- Cl₄Cs₂O₂U [C2/m], (001) biaxial strain, ε = +1.5%: hybrid DFT (HSE06) (remark: doubtful: the differences between the cells may be largely numerical noise or rounding) hole effective mass mh* harmonically averaged over directions 4.933 m0
- BeGa₂Te₄ [I4̄]: HLE17 (remark: doubtful) electron effective mass m* 0.54 m0
- In₂O₆W [I4̄2m]: DFT-PBEsol elastic stiffness c13 111.1 GPa, elastic stiffness c33 240.0 GPa, elastic stiffness c44 44.02 GPa, Voigt-Reuss-Hill Poisson ratio ν_VRH 0.356, longitudinal wave speed cL in a polycrystal 5.380 km s⁻¹, shear sound speed (polycrystalline) 2.541 km s⁻¹
- CdNb₂O₆ [C2/m], (001) biaxial strain, ε = -1.2%: DFT (LDA) elastic strain energy 2.753 meV atom⁻¹, mean in-plane stress (negative in compression) -2.907 GPa
- ordered MgS₀.₈Te₀.₂ [I4̄]: hybrid DFT (HSE06) calculated energy gap 3.86 eV
- Pd6MnNiS8 [P2/m], +1% uniaxial strain along [100], other dimensions held: DFT-PBEsol density of states within about 0.4 eV of the Fermi energy 0.296 states/eV per atom, spin polarization P close to the Fermi level -31.46 %, largest local magnetic moment (spin contribution) 3.548 Bohr magnetons, elastic strain energy 0.793 meV atom⁻¹, axial stress under uniaxial loading (tensile positive) 1.632 GPa
- C₃TaTi₃ [Cmcm], (010) biaxial strain, ε = -1.6%: DFT-PBEsol atomic volume 11.1 A^3/atom
- Bi₂C₄K₆O₁₆S [Fd3̄]: MACE-MPA-0 (machine-learned potential) (remark: without LO-TO splitting) top zone-centre optical mode 1295 cm⁻¹
- C₃Hf₂W₂ [C2/m]: DFT (r2SCAN) theoretical density 14.27 g cm⁻³, mean distance to the closest neighbouring atom 2.141 Å, lattice constant a 10.71 Å, lattice parameter b 3.166 Å, lattice constant c 5.420 Å, lattice parameter β (conventional cell) 105.6 °
- ordered Ga₀.₃₇₅Al₀.₆₂₅P₀.₈₇₅As₀.₁₂₅ [R3m]: DFT-PBEsol atomic volume 20.6 A^3/atom
- PdPt₅S₁₂ [C2/m], [100] axis strained uniaxially by -0.8%: rev-vdW-DF2 hole effective mass mh* harmonically averaged over directions 0.980 m0, elastic strain energy 0.540 meV atom⁻¹, axial stress under uniaxial loading (tensile positive) -1.107 GPa
- Pd3GeSe5 [R3]: DFT-PBEsol atomic volume 19.0 A^3/atom
- Ca₂NSbZn [P2₁/m], (100) biaxial strain, ε = -0.5%: hybrid DFT (HSE06) atomic volume 21.9 A^3/atom
- MgReS4 [Cmmm]: PET-OMat-S (machine-learned potential) (remark: without LO-TO splitting) top zone-centre optical mode 405 cm⁻¹
- BiPSr₂Zn [P2₁/m]: DFT-PBEsol (remark: without LO-TO splitting) top zone-centre optical mode 363 cm⁻¹
- AgAuSe₄SiZn [I4̄]: hybrid DFT (HSE06) calculated energy gap 1.04 eV
- ErZn₅ [P6/mmm]: BEEF-vdW magnetization M 0.42 Bohr magnetons per atom
- AlGeTe₃ [P3̄1m]: r2SCAN+D3(BJ) enthalpy of formation -0.29 eV per atom
- CoHf₂In [P4/mmm], antiferromagnetic order between adjacent (110) planes: DFT-PBEsol magnetization M 0.00 Bohr magnetons per atom
- NSc₂Ti₆ [Fm3̄m], uniaxial strain ∥ [001]: +3%, transverse dimensions constant: DFT-PBEsol calculated energy gap 0.00 eV
- AlRu₃U₂ [P6₃/mmc]: optB86b-vdW density of states within about 0.4 eV of the Fermi energy 1.651 states/eV per atom
- Cr2InC [R3m]: DFT (r2SCAN) density of states within about 0.2 eV of the Fermi energy 0.828 states/eV per atom, mean carrier speed at the Fermi energy 2.568 10⁵ m/s, GH 109.6 GPa, VRH Young's modulus 273.1 GPa, elastic stiffness c11 341.1 GPa, elastic stiffness c12 107.0 GPa
- CH7N7O4 [Pc], at 1 GPa: EV93 (remark: doubtful) hole effective mass mh* harmonically averaged over directions 4.920 m0
- ordered LaCoSi₀.₅Ge₀.₅P [P2₁/m], spin-paired calculation: DFT (LDA) density of states within about 0.4 eV of the Fermi energy 0.614 states/eV per atom, ΔE vs. the FM-initialized calculation 0.00 meV per Co atom